Simulation summary

When triclinic Ti₂Mg₂SrO₇ [P1, no. 1] is calculated with DD-RSH-CAM, the computed bandgap is 5.1 eV.